CoTa4Si (space group P4/mcc) was studied in SevenNet-l3i5 (machine-learned potential) (remark: without LO-TO splitting), where its highest Γ-point phonon frequency equals 389 cm⁻¹.